## (110)-oriented Cu5ScY4 surface (P4/mmm), thickness t = 9.6 Å
HSE12s results
remark: doubtful: it includes the strain energy of another functional's geometry
surface energy per unit area: 1.2 J/m2

## (010)-oriented ClCsF2 surface (C2/m), thickness t = 12.1 Å
DFT-PBEsol results
surface energy per unit area: 0.1 J/m2

## Au2Ag7Ga2 (C2/m), (010) surface, 4.0 Å film
DFT-PBEsol results
surface energy per unit area: 1.2 J/m2

## K2NaCdF6 (I4/m), (100) surface, 9.0 Å film
HISS results
remark: doubtful: it includes the strain energy of another functional's geometry
surface energy per unit area: 0.3 J/m2

## (10-11)-oriented Ag2Li2P2Sr surface (R-3m), thickness t = 3.7 Å
PET-MAD-S 1.6 (machine-learned potential) results
surface energy per unit area: 1.0 J/m2

## (100)-oriented ordered Hg0.4Zn0.6S0.8Se0.2 surface (I-4m2), thickness t = 5.9 Å
PET-OMat-S (machine-learned potential) results
surface energy per unit area: 0.3 J/m2

## (11-20)-oriented Al surface (R-3m), thickness t = 11.4 Å
SCAN+rVV10 results
remark: doubtful: it includes the strain energy of another functional's geometry
surface energy per unit area: 1.2 J/m2
measured: Al (Fm-3m): mean surface energy 1.08 J/m² (solid at melting point)

## (110)-oriented Hf3Se surface (Cmcm), thickness t = 10.1 Å
DFT-PBEsol results
surface energy per unit area: 1.9 J/m2

## (10-10)-oriented Hf2Mo3N6Zr surface (P-62m), thickness t = 4.4 Å
DFT-HSE06 results
remark: doubtful: it includes the strain energy of another functional's geometry
surface energy per unit area: 2.6 J/m2

## (100)-oriented ordered Cd0.2Zn0.8S surface (Imm2), thickness t = 7.7 Å
r2SCAN+D3(BJ) results
surface energy per unit area: 0.7 J/m2

## (001)-oriented pyroxene-type BiGaO3 surface, thickness t = 9.9 Å
DFT-HSE06 results
surface energy per unit area: 1.3 J/m2

## (101)-oriented BPt2Rh4Sc2 surface (I4/mmm), thickness t = 4.6 Å
SevenNet-0 (machine-learned potential) results
surface energy per unit area: 1.5 J/m2

## (010)-oriented CGeSiSn surface (Pmm2), thickness t = 16.9 Å
DFT-r2SCAN results
surface energy per unit area: 1.2 J/m2

## (100)-oriented CoSi2Zr3 surface (Pnma), thickness t = 10.5 Å
HSEsol results
remark: doubtful: it includes the strain energy of another functional's geometry
surface energy per unit area: 2.0 J/m2

## YIrGe (Pnma), (010) surface, 8.5 Å film
DFT (LDA) results
remark: doubtful: it includes the strain energy of another functional's geometry
surface energy per unit area: 1.7 J/m2

## Sc4PdZnGa2 (R-3m), (11-20) surface, 11.7 Å film
DFT-HSE06 results
remark: doubtful: it includes the strain energy of another functional's geometry
surface energy per unit area: 1.3 J/m2

## (110)-oriented ordered CoIn0.2Al0.8 surface (P4/mmm), thickness t = 4.0 Å
DFT-HSE06 results
remark: doubtful: it includes the strain energy of another functional's geometry
surface energy per unit area: 1.4 J/m2

## In2AlP3 (Cmc21), (110) surface, 11.9 Å film
DFT-PBEsol results
surface energy per unit area: 0.7 J/m2

## (11-20)-oriented As3Cd2KMg2 surface (R-3m), thickness t = 8.8 Å
SOGGA results
remark: doubtful: it includes the strain energy of another functional's geometry
surface energy per unit area: 0.5 J/m2

## (100)-oriented Nb2Ta2Ti surface (C2/m), thickness t = 20.0 Å
HISS results
remark: doubtful: it includes the strain energy of another functional's geometry
surface energy per unit area: 3.1 J/m2

## (001)-oriented InMgSr3 surface (Cmcm), thickness t = 11.5 Å
HISS results
remark: doubtful: it includes the strain energy of another functional's geometry
surface energy per unit area: 0.5 J/m2

## (100)-oriented ordered Cd0.5Zn0.5S surface (P-4m2), thickness t = 17.7 Å
DFT-HSE06 results
surface energy per unit area: 0.4 J/m2

## Ca2Au3Al4Si2 (Cmmm), (110) surface, 12.2 Å film
MACE-MPA-0 (machine-learned potential) results
surface energy per unit area: 0.9 J/m2

## (100)-oriented MoTaV surface (P4/nmm), thickness t = 4.7 Å
DFT-HSE06 results
remark: doubtful: it includes the strain energy of another functional's geometry
surface energy per unit area: 3.1 J/m2